According to r²SCAN+rVV10, polar orthorhombic (Pca21) HfO₂ with Cr on 6.25% of the cation sites and compensating vacancies on 1.56% of the O sites (no applied stress, random alloy modelled by one Hf₃₀Cr₂O₆₃ SQS, single-domain, axis convention: 1 the longest axis, 3 parallel to P on the fluorite-referenced branch) (remark: not checked against measurements) has a piezoelectric coefficient e33 of -1.46 C/m2, a piezoelectric coefficient e31 of -1.34 C/m2, a piezoelectric coefficient e32 of -1.24 C/m2, a piezoelectric coefficient e15 of -0.24 C/m2 and a piezoelectric coefficient e24 of 0.53 C/m2.
According to r²SCAN+rVV10, polar orthorhombic (Pca21) ZrO2 with Sn on 25% of the cation sites (stress-free, one quasi-random Zr24Sn8O64 cell, single domain, axis 1 the long one and 3 along the polarization as counted from fluorite) (remark: not checked against measurements) has a piezoelectric coefficient e33 of -3.11 C/m2, a piezoelectric coefficient e31 of -4.70 C/m2, a piezoelectric coefficient e32 of -2.86 C/m2, a piezoelectric coefficient e15 of -0.68 C/m2 and a piezoelectric coefficient e24 of 0.31 C/m2.
At the r²SCAN level, wurtzite GaN with 16.7% Sc on the cation sublattice ((0001) film, εxx = εyy = +3%, single SQS cell (Ga₄₀Sc₈N₄₈), single ferroelectric domain) (remark: not checked against measurements) shows a piezoelectric coefficient e33 of 1.82 C/m2, a piezoelectric coefficient e31 of -0.22 C/m2, a piezoelectric coefficient e15 of -0.10 C/m2 and a substrate-clamped piezoelectric coefficient (e31,f) of -0.95 C/m2.
According to r²SCAN, polar orthorhombic (Pca21) ZrO₂ with La on 12.5% of the cation sites and compensating vacancies on 3.12% of the O sites ((001) layer strained biaxially by +2%, random alloy modelled by a single Zr₂₈La₄O₆₂ SQS, no domain walls, long axis as 1 and polarization direction as 3, fluorite taken as the nonpolar reference) (remark: not checked against measurements; the polar phase is strongly distorted) has a piezoelectric coefficient e33 of -0.54 C/m2, a piezoelectric coefficient e31 of -1.82 C/m2, a piezoelectric coefficient e32 of -1.64 C/m2, a piezoelectric coefficient e15 of -0.11 C/m2 and a piezoelectric coefficient e24 of 0.84 C/m2.